We ran GGA-PBEsol on a (10-11) slab of RuCo$_{6}$ (space group R-3) (d$_{slab}$ = 8.3 Å) and found that its surface energy σ is 3.00 J/m^2.

When the (010) surface of Ti2Ta2Zn (space group Fmmm) (6.5 Å film) is calculated with MACE-MPA-0 (machine-learned potential), the surface energy σ is 1.74 J/m^2.

When a (0 0 1) slab of Ru$_{5}$AuGa$_{6}$ (space group Immm) (d$_{slab}$ = 6.4 Å) is calculated with HSE06 hybrid DFT (remark: doubtful: it includes the strain energy of another functional's geometry), the surface energy σ is 2.05 J/m^2.

When a (0 1 0) slab of TiBi$_{2}$ (space group Fddd) (d$_{slab}$ = 7.6 Å) is calculated with r2SCAN+D3(BJ)-ATM, the surface energy σ is 0.95 J/m^2.

We ran HISS on a (1 1 0) slab of Nb$_{2}$Te (space group C2/m) (d$_{slab}$ = 10.2 Å) (remark: doubtful: it includes the strain energy of another functional's geometry) and found that its surface energy σ is 1.39 J/m^2.

We ran N12 on the (100) surface of Cd3SnSe4 (space group I-42m) (6.2 Å film) (remark: doubtful: it includes the strain energy of another functional's geometry) and found that its surface energy σ is 0.40 J/m^2.

We ran BEEF-vdW on a (10-10) slab of Y$_{6}$GaSn$_{2}$ (space group P-62m) (d$_{slab}$ = 14.2 Å) (remark: doubtful: it includes the strain energy of another functional's geometry) and found that its surface energy σ is 1.06 J/m^2.

We ran HSEsol on the (11-20) surface of TiTa6Nb2 (space group P-3m1) (6.9 Å film) (remark: doubtful: it includes the strain energy of another functional's geometry) and found that its surface energy σ is 2.64 J/m^2.

We ran HSE06 hybrid DFT on a (1 1 0) slab of La$_{3}$Cu$_{2}$Zn (space group P4/mmm) (d$_{slab}$ = 10.3 Å) (remark: doubtful: it includes the strain energy of another functional's geometry) and found that its surface energy σ is 0.80 J/m^2.

When a (1 0 0) slab of SrPt$_{2}$GaGe (space group P4/nmm) (d$_{slab}$ = 8.6 Å) is calculated with TM (remark: doubtful: it includes the strain energy of another functional's geometry), the surface energy σ is 1.12 J/m^2.

When a (1 1 0) slab of stannous selenide (space group I4/mmm) (d$_{slab}$ = 6.0 Å) is calculated with mBEEF (remark: doubtful: it includes the strain energy of another functional's geometry), the surface energy σ is 0.08 J/m^2.

We ran GGA-PBEsol on a (0 1 0) slab of Mg$_{3}$Se$_{2}$Te (space group Cc) (d$_{slab}$ = 13.0 Å) and found that its surface energy σ is 0.42 J/m^2.

We ran SevenNet-l3i5+D3(BJ) (machine-learned potential) on a (0 0 1) slab of Ca$_{2}$MgO$_{3}$ (space group Immm) (d$_{slab}$ = 14.6 Å) and found that its surface energy σ is 1.73 J/m^2.

We ran MACE-MPA-0+D3(BJ) (machine-learned potential) on a (0 1 0) slab of TiVO$_{4}$ (space group P2$_{1}$/m) (d$_{slab}$ = 5.5 Å) and found that its surface energy σ is 0.45 J/m^2.

When a (0 0 1) slab of Rb$_{2}$VSe$_{5}$ (space group C2) (d$_{slab}$ = 14.8 Å) is calculated with HSE06 hybrid DFT (remark: not the ground state), the surface energy σ is 0.37 J/m^2.

We ran HSE06 hybrid DFT on a (1 1 0) slab of Sc$_{2}$RuCo (space group Fm-3m) (d$_{slab}$ = 4.4 Å) (remark: doubtful: it includes the strain energy of another functional's geometry) and found that its surface energy σ is 1.53 J/m^2.

When a (1 1 0) slab of Y$_{5}$Cu$_{4}$Ga (space group P4/mmm) (d$_{slab}$ = 9.7 Å) is calculated with r2SCAN meta-GGA, the surface energy σ is 1.16 J/m^2.

We ran GGA-PBEsol on a (1 0 0) slab of LaAgO (space group P4/nmm) (d$_{slab}$ = 6.0 Å) and found that its surface energy σ is 0.82 J/m^2.

We ran r2SCAN meta-GGA on a (1 1 0) slab of Pd$_{8}$Si$_{2}$S (space group C2/m) (d$_{slab}$ = 7.6 Å) (remark: doubtful: the cells may differ in a second way, such as a distortion that only some of them made, so their differences needn't come from the stated change) and found that its surface energy σ is 1.23 J/m^2.

When a (1 0 0) slab of CCOC (space group I4/mmm) (d$_{slab}$ = 3.8 Å) is calculated with HSEsol (remark: doubtful: it includes the strain energy of another functional's geometry), the surface energy σ is 0.71 J/m^2.

When a (10-10) slab of CeSn (space group P6$_{3}$/mmc) (d$_{slab}$ = 3.8 Å) is calculated with HSE06 hybrid DFT (remark: doubtful: it includes the strain energy of another functional's geometry), the surface energy σ is 0.72 J/m^2.

When a (1 0 0) slab of Li$_{2}$RaGeSe$_{4}$ (space group I-42m) (d$_{slab}$ = 10.5 Å) is calculated with PET-MAD-S 1.6 (machine-learned potential), the surface energy σ is 0.43 J/m^2.

When a (0 0 1) slab of InGaTe$_{3}$ (space group P2$_{1}$/c) (d$_{slab}$ = 22.1 Å) is calculated with r2SCAN+rVV10, the surface energy σ is 0.42 J/m^2.

When a (0 1 0) slab of Ta$_{2}$Rh$_{3}$ (space group Fdd2) (d$_{slab}$ = 13.1 Å) is calculated with r2SCAN meta-GGA, the surface energy σ is 2.89 J/m^2.

When the (100) surface of Hf2CoGe2 (space group P4/mbm) (9.3 Å film) is calculated with r2SCAN meta-GGA, the surface energy σ is 1.78 J/m^2.

When a (1 0 1) slab of Pt$_{2}$Ag$_{3}$ (space group I4/mmm) (d$_{slab}$ = 8.3 Å) is calculated with HISS (remark: doubtful: it includes the strain energy of another functional's geometry), the surface energy σ is 1.16 J/m^2.

We ran HISS on a (1 1 0) slab of MgSc$_{3}$Ru$_{2}$ (space group P4/mmm) (d$_{slab}$ = 9.1 Å) (remark: doubtful: it includes the strain energy of another functional's geometry) and found that its surface energy σ is 1.84 J/m^2.

When a (10-10) slab of MgVN$_{2}$ (space group R-3m) (d$_{slab}$ = 6.7 Å) is calculated with HSE06 hybrid DFT (remark: doubtful: it includes the strain energy of another functional's geometry), the surface energy σ is 2.38 J/m^2.

We ran DFT-LDA on a (1 0 0) slab of Y$_{2}$Pt$_{2}$Bi (space group P4/mbm) (d$_{slab}$ = 15.8 Å) (remark: doubtful: it includes the strain energy of another functional's geometry) and found that its surface energy σ is 1.39 J/m^2.

When the (100) surface of In6PSb5 (space group C2) (13.6 Å film) is calculated with SevenNet-0+D3(BJ) (machine-learned potential), the surface energy σ is 0.49 J/m^2.

We ran optB86b-vdW on the (100) surface of TiPdNiAu (space group I-4m2) (11.5 Å film) (remark: doubtful: it includes the strain energy of another functional's geometry) and found that its surface energy σ is 2.23 J/m^2.

When the (10-10) surface of CsMgI3 (space group P63/mmc) (7.0 Å film) is calculated with GGA-PBEsol, the surface energy σ is 0.07 J/m^2.